Simulation summary

1. the aqueous reaction HCl + GeF(OH)3 → HF + GeCl(OH)3, undissociated molecules at 1 mol/L in pure water, no explicit solvent: ωB97M-V/SMD//B3LYP-D4 (remark: checked against only a few measurements; the continuum hydrates HF too weakly) ΔG of reaction (25 °C) -4.4 kJ mol⁻¹, electronic reaction energy -11.5 kJ mol⁻¹
2. Si dangling bond (backed by two Ge and one Si) with added O near the interface of HfO2/SiO2 on Si0.75Ge0.25(001) strained to Si, lower Si0.75Ge0.25 (001) face against SiO2, interface 4, 0.6 Å into Si0.75Ge0.25: HISS (remark: one site in one model; shallow levels aren't counted; a lower structure may be missing; the passivant also bonds to other atoms) defect charge q stable over the whole Si0.75Ge0.25 bandgap -1 e
3. Ca2Pd2In (C2/c, no. 15), r2SCAN-optimized geometry with lattice parameters b < c < a: LAK + Boltzmann transport with a constant relaxation time (remark: the same calculation in r2SCAN missed its lab check on Hall coefficients for a constant mean free path; the mean Hall coefficient's sign depends on the scattering that is assumed) direction-averaged ordinary low-field Hall coefficient RH at 295 K (negative for electrons) -2.99 ×10⁻¹⁰ m³/C
4. monoclinic HfO2, N_O–H_i complex, +2 charge state, on the oxygen site with 3 hafnium neighbors between 2.04 and 2.14 Å: r²SCAN Bader effective charge of an individual O atom at a distance of 4.2 Å from the defect center -1.34 e, Bader effective charge of an individual O atom at a distance of 4.7 Å from the defect center -1.33 e, Bader effective charge of an individual O atom at a distance of 4.9 Å from the defect center -1.33 e
5. a Si dangling bond (backed by two Si and one O) with added F near the interface of Al2O3 on Si(001), 0.6 Å into the Si from interface 1, the upper (001) face of Si against Al2O3: HSE (remark: one site in one model; the site was built around H, so may be tight; a lower structure may be missing; not checked against measurements) binding energy of F relative to a free F atom (positive if bound), charge state 0 before and after binding 5.76 eV, binding energy relative to an isolated F atom with the Fermi level at the Si valence band maximum (positive = bound) 5.18 eV, binding energy relative to an isolated F atom with the Fermi level at Si midgap (positive = bound) 5.75 eV, E_bind (isolated F atom reference, EF = E_CBM(Si), > 0 if bound) 5.58 eV
6. adsorbed NbBr on Si-terminated NbSi2(10-12): RPBE//rev-vdW-DF2 (remark: the same calculation in rev-vdW-DF2 missed its lab check) reaction energy of formation from solid niobium, gaseous HBr and gaseous H2 -1.96 eV
7. zinc-blende AlP (F-43m), interstitial Si: HSE (remark: a lower state may be missing; this method missed its lab check) lowest value of q among the stable charge states 0.00 e
8. fcc Ir(111) roughened by a half-monolayer strip of its own atoms between two straight steps, step spacing ≈ 14.1 Å, surface cell area 77 Å²: PBEsol + Boltzmann transport (remark: the same calculation in r2SCAN missed its lab check) diffuse scattering fraction 1 - p (0 for specular scattering) 0.739, current-direction-averaged slope of film resistivity versus inverse thickness per surface, thick-film limit 4.34 μΩ cm nm, excess resistivity–thickness product per surface in the thick-film limit, with current along the [10-1] step edges 3.66 μΩ cm nm, (ρ − ρ_bulk)·t per surface of a thick film (current along [1-21], ⊥ steps) 5.03 μΩ cm nm
9. wurtzite ZnO, point defect Sb_Zn, ground-state structure at each charge state q: HSE (remark: not checked against measurements) relaxation volume of the defect with charge +3, electron chemical potential at the VBM 19.8 Å3, relaxation volume in charge state +3 with the Fermi level at the conduction band minimum 27.6 Å3, dE_f/dε_∥ ((001) biaxial strain, tension positive, charge state +3, EF = E_VBM) -289 meV/%, strain sensitivity of the charged-state formation energy at the VBM, q = +3, uniaxial tensile stress along [100], signed per unit tensile strain -82 meV/%
10. the reaction NH3* + I* → NH2* + HI* on Si-terminated TaSi2(10-12): harmonic transition-state theory on optB88-vdW//rev-vdW-DF2 (remark: the same calculation in rev-vdW-DF2 missed its lab check on barriers) 300 °C reverse rate constant per site at unit coverages, log10(k/s⁻¹) 6.9
11. CH3CH(CH3)NC(CH2)NC(CH3)CH3 adsorbate on the Ni/Si-terminated NiSi(111) facet: rev-vdW-DF2 nearest-neighbour C_ads–Si_surf distance 1.99 Å, nearest-neighbour N_ads–Si_surf distance 1.89 Å, nearest-neighbour N_ads–Ni_surf distance 2.08 Å, max. C-C bond length (adsorbate) 1.54 Å, longest C-N bond length in the adsorbate 1.53 Å
12. Ce(HO2)(H2O)7³⁺ (aq), distorted capped square antiprismatic, singlet, ligand bound by 1 O and 1 OH, protonated at coordinated O; ligand, in any protonation state: peroxide: ωB97M-V/SMD//B3LYP-D4 with no outer waters IAO charge on Ce 1.49 e, total IAO charge on coordinated HO2 -0.11 e, IAO charge per coordinated H2O (avg.) 0.23 e, charge of the most positive hydrogen atom in the intrinsic atomic orbital basis 0.442 e